Task: estimate the DFT-r2SCAN result for MoGeAs in #12.
Answer: g(EF) 0.11 per eV per atom

Q: What does DFT-r2SCAN give for In3Ga2 in C2/c?
A: The average QTAIM atomic volume of In is 25.4 Å3 and the average QTAIM atomic volume of Ga is 21.4 Å3.

Task: estimate the DFT-HSE06 result for C9H8N4 in #86.
Answer: calculated minimum direct energy gap 7.38 eV and calculated E_gap with SO coupling 7.37 eV

Q: What does DFT-r2SCAN give for Na4U3RuN8 in #166?
A: The formation energy is -0.93 eV per atom.

Task: estimate the DFT-r2SCAN result for RuPdGa2 in P4/mmm.
Answer: bulk modulus B0 195 GPa

Q: What does DFT-r2SCAN give for hexagonal YbCu5 in P6/mmm?
A: The ωp is 5.59 eV, the rms electron group velocity at EF is 5.35 ×10⁵ m/s, the product of resistivity and mean free path is 9.18 ×10⁻¹⁶ Ω m², the min. plasma freq. is 4.74 eV, the maximum plasma frequency is 6.98 eV and the resistivity scaling figure of merit ρλ for the best axis is 6.29 ×10⁻¹⁶ Ω m².

Q: What does DFT-r2SCAN give for Ti6RhGa in #38?
A: The second-order elastic constant C44 is 42.1 GPa, the second-order elastic constant C55 is 30.2 GPa and the second-order elastic constant C66 is 59.2 GPa.

Task: estimate the r²SCAN+U shifted to the HSE06 gap result for KV(SO4)2 in #12.
Answer: optical absorption edge at 1 μm⁻¹ (direct transitions only) 4.74 eV, calculated onset energy in excess of the band gap Eg 1.52 eV, optical absorption edge at 10 μm⁻¹ (direct transitions only) 4.92 eV, 589 nm absorption coefficient due to k-conserving transitions 0.00 per μm and ideal PCE at 0.5 μm absorber thickness (direct transitions only) 0.3 %

Q: What does DFT-r2SCAN give for Eu3IrO7 in #63?
A: The formation energy is -2.48 eV per atom.

Q: What does DFT-r2SCAN give for VCoPt in #63?
A: The magnitude of the Co quadrupole coupling constant is 20.7 MHz and the highest-frequency Co NQR line is 4.40 MHz.

Task: estimate the r²SCAN+rVV10 result for Sr3Al2As4 in C2/c.
Answer: Al 3p electron count per atom (filled states) 1.9, As 4s electron count per atom (filled states) 1.6, centroid of the occupied As 4s PDOS (E_VBM = 0) -10.30 eV, As 4p electron count per atom (filled states) 4.4 and centroid of the occupied As 4p PDOS (E_VBM = 0) -2.01 eV

Task: estimate the DFT-r2SCAN result for Y5Te in #123.
Answer: bulk modulus B0 48 GPa